formula, space group, system, functional, remark, result
gaseous PtO(OH)2, -, name: dihydroxooxoplatinum, binary-encounter-Bethe (BEB) theory on G0W0 levels//ωB97X-D3(BJ), not checked against measurements, total electron-impact ionization cross section at 10 eV 0.0404 Å²; total electron-impact ionization cross section at 12 eV 0.316 Å²; total electron-impact ionization cross section at 15 eV 1.35 Å²; total electron-impact ionization cross section at 20 eV 3.65 Å²; total electron-impact ionization cross section at 30 eV 7.09 Å²; total electron-impact ionization cross section at 50 eV 10.3 Å²
hexagonal Ti₅Si₃, "P6₃/mcm, no. 193", Os at an interstitial site (Osᵢ), optB86b-vdW on r2SCAN geometries, "not checked against measurements; a lower, disordered structure isn't counted", "dissolution energy of Os, referenced to bulk Os 1.67 eV"
abstraction reaction SiH₃N(CH₃)₂ + Br → SiH₃N(CH₂)(CH₃) + HBr in the gas phase, -, -, collision-limit rate theory on PW6B95-D3(BJ)//ωB97X-D3(BJ), "no saddle was found, and the real rate may be far lower", "log10 rate constant (upper bound, cm3 molecule-1 s-1, 100 °C, high-P limit) -9.9; log10 rate constant (upper bound, cm3 molecule-1 s-1, 200 °C, high-P limit) -9.6; log10 rate constant (upper bound, cm3 molecule-1 s-1, 300 °C, high-P limit) -9.5; log10 rate constant (upper bound, cm3 molecule-1 s-1, 400 °C, high-P limit) -9.4"
"Mg-for-Co substitution at the coincidence-site-lattice interface of CoSi₂(111) (Si-terminated) and TaN(0001) (WC-type, N-terminated)", -, "areal solute density 1/0.86 nm⁻², commensurate 7:12 surface cells, θ = 10.9°, ε(TaN) = -2.2%, -2.2%", PBEsol, "not checked against measurements; an idealized interface, with no sites tried inside the TaN; may depend strongly on the coverage; a lower structure may exist; the clean interface may be only metastable; the solute relaxes over 1 Å off that site", "segregation energy from its most stable form, off the lattice sites beside an empty Co site, in bulk CoSi2 (negative if bound) (most stable site) -3.29 eV"
amorphous In-Zn oxide (In:Zn = 1:5), -, "O atom (bonded to 2 In and 2 Zn; 3.89 Å from the defect) at interstitial H (charge +1; as a hydroxyl; nearest metals Zn at 2.3 Å, Zn at 2.4 Å, Zn at 2.5 Å, Zn at 2.6 Å and Zn at 3.1 Å)", r²SCAN, "not checked against measurements; a learned potential made the glass; without the cell's charged background, about 0.2 eV higher per unit of positive charge; with the core hole its sign may differ", "initial-state chemical shift of the O 1s binding energy from its mean in the defect-free film 0.59 eV; O 1s binding energy shift in the initial-state approximation, relative to the same atom without the defect -0.06 eV"
cubic AlIn₃As₄, "P-43m, no. 215", "In-site Au (Au_In), chemically ordered alloy, growth conditions giving the lowest formation energy, Δμ(Au) = 0 eV, Δμ(In) = -0.69 eV with respect to elemental Au and In", r2SCAN+rVV10 with HSE06 band edges, the defect may not keep this charge in a larger cell; not checked against measurements, "defect formation energy ΔH_D,q (q = +2, E_F = E_V) 2.25 eV"
clean (100)-oriented MgO surface, -, "F atom (bonded to 5 Mg of the surface) of the adsorbed product of the step WF6 → WF5* + F*, at a coverage of 0.71/nm²", HSE06 ΔSCF on r2SCAN+rVV10 geometries, "its lab check passed, but had no case like this; the product may have lower forms", "F 1s BE (vs. E_vac of the adsorbate-free surface, one-point calibration to experiment) 690.09 eV"
Si diffusion along the coincidence interface of Ru(0001) with Si-terminated 3C-SiC(111), -, "surface cell ratio 4:3, misorientation 30°, ε1 = 1.4% and ε2 = 1.4% in SiC", RPBE, the same calculation in r2SCAN missed its lab check; an idealized interface, diffusion barrier of the Si_RuV_Ru pair along [2-1-10] 1.15 eV; diffusion barrier of the Si_RuV_Ru pair along [01-10] 1.15 eV; diffusion barrier of the Si interstitial or interstitialcy along [2-1-10] 1.26 eV; diffusion barrier of the Si interstitial or interstitialcy along [01-10] 1.26 eV
clean α-Al₂O₃(0001), -, "surface Al atom (bonded to 3 O, and to Cl of the adsorbate; 0.5 Å above the adsorbate-free surface's top heavy atom) beside reacted SiMe2Cl2 (split into C2H6ClSi (on O) and Cl (on Al)), at a coverage of 0.73/nm²", r2SCAN+rVV10, other products may be lower, smallest bond length d(Al–O) 1.75 Å; longest Al–O bond length 1.77 Å; Al–Cl(ads) bond length 2.15 Å
amorphous Ga-Zn oxide (Ga:Zn = 2:1), -, "O atom (bonded to 2 Ga and 1 Zn; 2.67 Å from the defect) at an O vacancy holding one H (charge +1; as H on metal; the missing O was bonded to 2 Ga and 1 Zn; nearest metals Ga at 2.1 Å, Zn at 2.4 Å, Ga at 2.5 Å, Ga at 2.6 Å and Zn at 3.2 Å)", r²SCAN, such values missed their lab check; a learned potential made the glass, ¹⁷O quadrupolar coupling constant C_Q 5.09 MHz; η_Q 0.20
amorphous In-Ga-Zn oxide (In:Ga:Zn = 10:1:1), -, "O atom (bonded to 4 In; 2.77 Å from the defect) at an O vacancy holding one H (charge -1; as H on metal; the missing O was bonded to 2 In and 1 Ga; nearest metals In at 1.6 Å, In at 2.1 Å, Ga at 2.4 Å, Zn at 3.6 Å and In at 3.9 Å)", HSE06 on r2SCAN geometries, "such values missed their lab check; a learned potential made the glass; it may ionize in a larger cell; metals trap two of the electrons, and in HSE06 such forms are almost never as stable as charge +1", ¹⁷O quadrupolar coupling constant C_Q -2.64 MHz
Si(100)-(2×1):H with one H bonded to each Si of every dimer, -, "gain peak (mostly the C-C stretch of CH3 bonded to C) in the infrared difference spectrum (after less before, reacting groups only, field normal to the surface, 20 cm-1 line width) of the step Si-H* + Ir(acac)3 → Si-Ir(acac)2* + Hacac, in-plane cell area of 1.2 nm²", r2SCAN+rVV10, not checked against measurements; the product may have lower forms, "IR intensity gain per cell, expressed as a single line of equal peak height 4.2 km/mol"
"hydroxyl-terminated monoclinic HfO₂ (-111) (terminal OH: 2.3 nm⁻², bridging OH: 2.3 nm⁻², H₂O: 2.3 nm⁻²)", -, "surface Hf atom (bonded to 7 O; 2.0 Å below the adsorbate-free surface's top heavy atom) beside reacted HF (split into F (on Hf) and H (on O)), at a coverage of 0.76/nm²", r2SCAN+rVV10, other products may be lower, smallest bond length d(Hf–O) 2.04 Å; longest Hf–O bond length 2.29 Å
"Si-doped AlP (F-43m, 3.8×10²⁰ cm⁻³, 1.56% of Al sites substituted)", -, "periodic neutral impurities, r2SCAN lattice of the undoped host, spin-orbit coupling neglected", r²SCAN, the same calculation in HSE06 missed its lab check, computed bandgap shift of the undoped host with the same number of added electrons and a uniform compensating background -0.005 eV; electron optical mass in the jellium-doped pure host at equal carrier density 0.386 m0; unscreened plasma frequency of the undoped host with the same number of electrons in a jellium background 1.16 eV
cleavage of HI* to H* + I* on Ru(0001) with a preadsorbed Cl adlayer of areal density 6.9 nm⁻², -, in-plane cell area 1.02 nm², harmonic transition-state theory on r2SCAN+rVV10//rev-vdW-DF2, the same calculation in rev-vdW-DF2 missed its lab check on clean surfaces' barriers, "log10 k_f(200 °C) in s⁻¹ 11.6; log10 k_f(300 °C) in s⁻¹ 11.9; log10 k_f(400 °C) in s⁻¹ 12.1; log10 k_b (s⁻¹ per site, unit coverages) at 300 °C 0.5"
reaction SiH3Cl* → SiH2Cl* + H* on Si-terminated IrSi(011) (axes b < a < c) precovered with 2.5 CH2CHCH2 per nm², -, in-plane cell area 1.57 nm², harmonic transition-state theory on r2SCAN+rVV10//rev-vdW-DF2, "the same calculation in rev-vdW-DF2 missed its lab check on clean surfaces' barriers; the layer rearranges into a higher form than its reference, and a lower one may exist; DFT didn't follow the whole path", "log10 k_f(200 °C) in s⁻¹ 8.6; log10 k_f(300 °C) in s⁻¹ 9.1; log10 k_f(400 °C) in s⁻¹ 9.4; log10 k_b (s⁻¹ per site, unit coverages) at 300 °C -11.1; log₁₀ of the reaction probability per gas-surface collision at 300 °C, without blocking by the layer -3.7"
Si2CN4, Aea2, Nb on Si's site, HSE06, the carriers may be the host's own; a charge may not be stable; a further charge may be stable; this method missed its lab check, minimum stable charge state -2 e
reaction Ti(N(CH3)2)2Cl2* → Ti(N(CH3)2)2Cl* + Cl* on Al-terminated Al3Ti(110) precovered with 2.9 CH3CH(CH2)CH3 per nm², -, in-plane cell area 1.4 nm², harmonic transition-state theory on optB88-vdW//rev-vdW-DF2, "the same calculation in rev-vdW-DF2 missed its lab check on clean surfaces' barriers; the layer rearranges into a higher form than its reference, and a lower one may exist; the barrier may be too high, as the path starts above the reactants' lowest state; the search may have missed a lower arrangement of the layer; may be too fast, as any rise to the separated fragments isn't counted", log10 k_f(200 °C) in s⁻¹ 7.6; log10 k_f(300 °C) in s⁻¹ 8.8; log10 k_f(400 °C) in s⁻¹ 9.6
amorphous gallium-zinc oxide (1:5 Ga:Zn), -, "O atom (bonded to 1 Ga and 2 Zn; 3.77 Å from the defect) at interstitial H (charge +1; as a hydroxyl; nearest metals Ga at 2.4 Å, Zn at 2.4 Å, Zn at 2.5 Å, Ga at 2.6 Å and Zn at 2.7 Å)", r²SCAN, such values missed their lab check; a learned potential made the glass, ¹⁷O quadrupolar coupling constant C_Q 4.27 MHz; η_Q 0.78
amorphous In-Ga-Zn oxide (In:Ga:Zn = 2:1:1), -, "O atom (bonded to 4 In; 3.39 Å from the defect) at interstitial H (charge -1; as H on metal; nearest metals In at 1.8 Å, In at 2.1 Å, In at 2.8 Å, Ga at 3.1 Å and In at 3.2 Å)", r²SCAN, such values missed their lab check; a learned potential made the glass; usually not the lowest form at this charge, ¹⁷O quadrupolar coupling constant C_Q -2.54 MHz; η_Q 0.43
inward F diffusion step at the NiSi(111) surface terminated by Ni and Si, -, "b < a < c setting, least strongly bound atom of a 10.4 nm⁻² F adlayer (8/cell), the rest staying adsorbed, lowest-energy site ≤ 2.15 Å deep → lowest-energy site 2.15–4.3 Å deep", RPBE on rescaled rev-vdW-DF2 geometries, "not checked against measurements; metastable, as a structure with another adatom moved lies lower; the saddle leads to a state with a displaced host atom; not the effective barrier, as the route passes a lower minimum that would trap the atom", "transition-state energy relative to the initial state, excluding zero-point energy 0.22 eV"
a-HfO₂-coated WS₂ monolayer, -, O atom (bonded to 2 Hf at 1.93 to 1.96 Å with an angle of 139°; 3.7 Å from the defect's centre; 6.6 Å into the amorphous HfO2 from the other interface) at an O vacancy (charge 0; 6.2 Å into the amorphous HfO2 from the interface) in a stack, r2SCAN ΔSCF on HSE06+D3(BJ) geometries, atoms' shifts narrowly missed their lab check; one small model of the interface, "ΔBE (O 1s, same atom, with defect minus without) -0.09 eV"
"elementary step RhCl₃* → RhCl₂* + Cl* on RhAl(110) (Al/Rh termination, H precoverage 11.9 nm⁻²)", -, in-plane cell area 1.01 nm², harmonic transition-state theory on optB88-vdW//rev-vdW-DF2, "the same calculation in rev-vdW-DF2 missed its lab check on clean surfaces' barriers; any barrier to entering the layer is left out; may be too fast, as any rise to the separated fragments isn't counted", "log₁₀ of the reaction probability per gas-surface collision at 300 °C, without blocking by the layer 0.0"
α-cristobalite SiO₂(101) surface with 4.9 single silanol groups per nm², -, "C atom (in a molecule with no bond to the surface; bonded to 2 H, N and C; one of 2 alike) of intact adsorbed tetramethylethylenediamine, at a coverage of 0.61/nm²", PBEsol ΔSCF on r2SCAN+rVV10 geometries, "its lab check passed, but had no case like this", "C 1s BE (vs. E_vac of the adsorbate-free surface, one-point calibration to experiment) 292.01 eV"